Crystal, System, Functional, Remark, ω_harm [cm⁻¹], Harmonic frequency with H replaced by D [cm⁻¹]
amorphous SiO2 surface carrying 4.1 × 10¹⁴ OH/cm², "band of the symmetric Si-Cl stretch of Cl bonded to Si (one mode per cell) at the reacting site after the step O-H* + SiHCl3 → O-SiHCl2* + HCl, simulation cell of 1.5 nm²", r2SCAN+rVV10, "such values missed their lab check in r2SCAN+rVV10; one small patch, and a learned potential made the glass; the product may have lower forms; less sure, as it couples to atoms that were held", 504, 496